Calculated properties

## barium gold gallium germanide BaAu₂GaGe (space group I4̄m2, No. 119)
HSE results
DOS near E_F (about ±0.4 eV): 0.398 states/eV per atom
modulus of rigidity (Hill average): 26.34 GPa
E_VRH: 69.49 GPa
single-crystal elastic constant C11: 117.0 GPa
single-crystal elastic constant C12: 29.79 GPa
single-crystal elastic constant C13: 50.25 GPa

## Ca5Zn3 (space group Fmmm), Mg substituting for Zn (site 2 of 3), 1 in 12
GGA-PBEsol results
DOS near E_F (about ±0.4 eV): 0.903 states/eV per atom